DFT results

Q: What does r2SCAN give for interstitial oxygen impurity in an asymmetric Σ75 coincidence boundary of fcc copper, (3 -4 0)/(2 -11 10), 52.2° (site ranked 2 of 96 by stability with a machine-learned interatomic potential (1 = most stable), 1.04 solute atoms/nm²)?
A: The shortest O-Cu contact is 1.98 Å, the q<sub>Bader</sub>(O solute) is -1.11 e and the Voronoi atomic volume at the oxygen solute is 9.4 Å^3.